Simulation summary

fcc Rh symmetric tilt Σ5 (210)/[001] GB with Co solute, solute at the Rh site with the most free volume, 1 atom per 0.81 nm² / r2SCAN meta-GGA (remark: this method missed its lab check) / ΔE_seg (bulk Rh substitutional reference, negative = exothermic segregation) 0.18 eV
gas-phase negative ion formation via e⁻ + PtCl(CO) → Pt(CO)⁻ + Cl / B2GP-PLYP-D3(BJ)//ωB97X-D3(BJ) (remark: not checked against measurements) / thermochemical onset at 0 K 1.78 eV
gaseous CH3CF2CH3⁺, doublet, cation of: 2,2-difluoropropane / ωB97X-D3(BJ) / least positive Hirshfeld partial charge among the CH3 groups 0.26 e / Hirshfeld charge of the most positive CH3 group 0.39 e / Hirshfeld atomic charge of the C with no bonds to H 0.26 e / per-atom F Hirshfeld charge 0.05 e / lowest CH3 group spin population (Hirshfeld) 0.11 / Hirshfeld spin pop. per CH3 group (max) 0.48
Al in place of one N atom in the top plane of the N-terminated ε-TaN(10-11) surface, Al relaxes off the site / r2SCAN+rVV10 on rescaled rev-vdW-DF2 geometries (remark: the same calculation in rev-vdW-DF2 missed its lab check on pure metals; metastable, as the impurity lies lower away from the site) / substitution energy (Al taken from solid Al, N returned to gaseous NH3 minus 3/2 H2) 2.17 eV / E_segr from a like site at 4.8 Å depth to this site (negative if exothermic) -6.35 eV
Y(Hf) substitutional point defect at the 180° domain wall with (010) wall plane in FE orthorhombic Pca2_1 HfO2, with the tetragonal pattern kept and the polar layers in register, at -1% biaxial strain across the polar axis, charge -1, defect at (0, 0, 0) of the non-polar parent's cell, one defect per 53 Å² of wall, wall moving with oxygen staying in its cation tetrahedron / r2SCAN+rVV10 (remark: not checked against measurements) / domain-wall motion barrier without the defect, for the same wall area 0.213 eV
wurtzite GaN in P63mc, Fe on Ga's site next to a vacancy of N, charge +3, spin 5/2, about C3v symmetry / r2SCAN on HSE06 geometries / total iron spin population 3.92 electrons / total gallium spin population 0.12 electrons / total nitrogen spin population 0.95 electrons
wurtzite AlN with Mg on 4.17% of the cation sites and Zr on 4.17% of the cation sites, stress-free, one quasi-random Al44Mg2Zr2N48 cell / r2SCAN+rVV10 / effective coordination number (ECN) of Al 4.0 / mean bond distance of Al to its bonded neighbours 1.893 Å / effective coordination number (ECN) of Mg 4.0 / mean bond distance of Mg to its bonded neighbours 2.042 Å / effective coordination number (ECN) of Zr 4.0 / mean bond distance of Zr to its bonded neighbours 2.049 Å
gaseous TiCl3(OiPr), name: trichloro(isopropoxo)titanium / ωB97M-V//ωB97X-D3(BJ) / proportion of Ti 3d character in the extra electron's orbital in the optimised anion structure 73 % / proportion of Cl 3p character in the extra electron's orbital in the optimised anion structure 15 % / fraction of the relaxed anion's excess-electron orbital outside the occupied free-atom shells 9 % / r_rms (added-electron orbital, anion at its optimized geometry) 1.3 Å
(0001)-oriented wurtzite Al0.67Sc0.33N between shorted (111)-oriented platinum electrodes, 8 cation planes thick, ordered alloy with zigzag chains of the rarer cation, fcc Pt strained to fit the film, abrupt single-domain model, with Si in place of all the outermost cations at its top interface, at the bottom electrode / PBEsol on r2SCAN+rVV10 geometries (remark: the same calculation in r2SCAN+rVV10 missed its lab check; an electrode reconstructed; includes any change in the interface's bonding) / change in electron Schottky barrier height on polarization reversal (P away from minus toward the electrode) -0.37 eV
clean (110) surface of tungsten, reaction HfCl4 → HfCl3* + Cl* at a full inhibitor layer of ethanethiol (bound by EtSH → C2H5S* + ½ H2; 6.1 per nm²), cell footprint 1.48 nm² / optB88-vdW//r2SCAN+rVV10 (remark: not checked against measurements; an unconfirmed saddle; other bonds change too; the inhibitors move aside, over an unknown barrier) / transition-state energy relative to the separated reactants -0.67 eV / transition-state energy difference between the inhibited and uninhibited surfaces (inhibited − uninhibited, each at its best site) 1.78 eV
the reaction HCHO* → CH2* + O* on Cu(111) / RPBE//rev-vdW-DF2 (remark: the reactant is unbound in this method, so this means little) / activation energy (E_a) relative to the adsorbed reactant state 1.37 eV
alpha-Al2O3 in R-3c, Cu on Al's site, charge 0, spin 1, about C3 symmetry, nucleus: Cu with 6 O at 1.93 to 2.00 Å, part of the defect and with the most spin / r2SCAN on HSE06 geometries (remark: not checked against measurements) / nuclear quadrupole coupling constant e²qQ/h of ⁶³Cu -1.22 MHz